Compound; Case; Functional; Remark; Result
an O vacancy near the interface of orthorhombic HfO2(100) on amorphous Al2O3; 1.3 Å into the amorphous Al2O3 from interface 1, at a site bonded to 3 Al, Fermi level at the VBM of orthorhombic HfO2, against O2 molecules; HISS; "one site in one model; not checked against measurements"; "defect formation energy E_f for q = +1 2.91 eV; defect formation energy E_f for q = 0 6.92 eV"
interstitial O in amorphous In-Zn oxide (In:Zn = 1:3); mean over sites, Fermi level at the conduction band minimum, against ½O2; HSE06 (relaxed in HSE06); "a learned potential made the glass; not checked against measurements, and a related check on crystals missed"; E^f (q = -2) -0.35 eV